According to HSE06, tetragonal Rb2OsCl5F (I4mm) has a calculated energy band gap of 1.84 eV.
At the r2SCAN level, monoclinic Sc6As2Se3S (C2/m) shows an unscreened plasma energy of the conduction electrons of 3.41 eV, a smallest eigenvalue of the unscreened plasma frequency tensor of 2.83 eV, a first (lowest) plasmon energy of 18.22 eV, a solar absorptivity of the opaque material of 54 %, a visible light transmittance of a 10 nm film of 63 % and a width of the hyperbolic region of 0.00 eV.
According to r2SCAN, orthorhombic Y2Fe3Si5 (Ibam) has a largest on-site spin moment (sphere-integrated) of 2.14 μ_B and an energy of the lowest competing magnetic order relative to the lowest altermagnetic order of -103 meV per magnetic atom.
At the r2SCAN level, CaLa3Rh8 (R3m) shows a Bader partial charge averaged over Ca sites of 1.33 e, a Bader partial charge averaged over La sites of 1.38 e and a Bader partial charge averaged over Rh sites of -0.68 e.
At the r2SCAN level, tetragonal BaMn2As2 (I4/mmm) shows a number of electrons in occupied 4p states per As atom of 4.6 and an occupied As 4p band center relative to the valence band maximum of -2.71 eV.
At the r2SCAN level, ScZr2 (P6/mmm) shows an elastic constant C11 of 165 GPa, an elastic constant C12 of 52.4 GPa, an elastic constant C13 of 36.2 GPa, an elastic constant C33 of 176 GPa and an elastic constant C44 of 45.0 GPa.
At the r2SCAN level, orthorhombic Na2GeO3 (Cmc21) shows a number of electrons in occupied 4s states per Ge atom of 0.6, an occupied Ge 4s band center relative to the valence band maximum of -6.56 eV, a number of electrons in occupied 4p states per Ge atom of 1.0, an occupied Ge 4p band center relative to the valence band maximum of -3.34 eV, a number of electrons in occupied 2p states per O atom of 5.1 and an occupied O 2p band center relative to the valence band maximum of -1.63 eV.
According to r2SCAN, Sc6Ag5Zn (Immm) has a CIELAB lightness of 67, a CIE a* of 7, a CIELAB yellow-blue coordinate b* of -4 and a colour coordinate C* (CIELAB) of 8.